r2SCAN meta-GGA gives 3C-SiC (F-43m) with Ti on 6.25% of the Si sites (3.0×10²¹ cm⁻³) (periodic array of neutral dopants, at the undoped r2SCAN lattice, no spin-orbit coupling) (remark: the same calculation in HSE06 missed its lab check) a calculated bandgap shift upon doping, measured between the host-like band edges of 0.234 eV.

HSE06 on r2SCAN geometries predicts that AlP:Cd (F-43m, N_Cd = 7.6×10²⁰ cm⁻³, 3.12% of Al sites) (non-SOC calculation, ordered array of neutral impurities, host at its undoped r2SCAN lattice constants) (remark: this method missed its lab check) has a calculated bandgap shift upon doping, measured between the host-like band edges of -0.127 eV.

LAK on r2SCAN geometries gives Sb-doped MgZnO2 (Pmc2₁), 6.25% Sb_Zn, 1.3×10²¹ cm⁻³ (ordered alloy, neutral dopant supercell, cell not relaxed after doping (undoped r2SCAN lattice), m site, no spin-orbit) (remark: the same calculation in HSE06 missed its lab check; another form is close in energy, and other methods may prefer it) a calculated bandgap shift upon doping, measured between the host-like band edges of 0.367 eV.

TASK on r2SCAN geometries predicts that 4H-SiC (space group P6₃mc) with 1.56% of the C atoms replaced by Tl (7.6×10²⁰ cm⁻³) (neutral dopant in a periodic supercell, hexagonal site with 4 Si neighbors, undoped r2SCAN lattice parameters, 3m site symmetry, without SOC) (remark: not checked against measurements; another form is close in energy, and other methods may prefer it) has a calculated bandgap shift upon doping, measured between the host-like band edges of 0.125 eV.

HSE06 on r2SCAN+rVV10 geometries gives 2H-MoS2 (P63/mmc) with Se on 6.25% of the S sites (2.3×10²¹ cm⁻³) (bulk layered crystal, periodic array of neutral dopants, at the undoped r2SCAN+rVV10 lattice, no spin-orbit coupling) (remark: this method missed its lab check) a calculated bandgap shift upon doping, measured between the host-like band edges of -0.033 eV.

TASK on r2SCAN+rVV10 geometries gives O-doped 2H-WSe2 (P63/mmc, 6.25% of Se sites substituted, 2.0×10²¹ cm⁻³) (ordered uncharged dopants in a bulk layered crystal, r2SCAN+rVV10-optimized lattice of the undoped material, spin-orbit effects ignored) (remark: the same calculation in HSE06 missed its lab check; other states lie between the host-like edges) a calculated bandgap shift upon doping, measured between the host-like band edges of -0.059 eV.

HSE06 on r2SCAN geometries gives heavily carbon-doped GaP (F-43m, 1.5×10²¹ dopant atoms/cm³ on 6.25% of the phosphorus sites) (non-SOC calculation, ordered array of neutral impurities, host at its undoped r2SCAN lattice constants) (remark: this method missed its lab check) a calculated bandgap shift upon doping, measured between the host-like band edges of -0.038 eV.

LAK on r2SCAN geometries gives InP:As (F-43m, N_As = 3.1×10²⁰ cm⁻³, 1.56% of P sites) (ordered neutral dopants, r2SCAN+rVV10 lattice parameters of the pristine host, spin-orbit coupling neglected) (remark: the same calculation in HSE06 missed its lab check) a calculated bandgap shift upon doping, measured between the host-like band edges of -0.009 eV.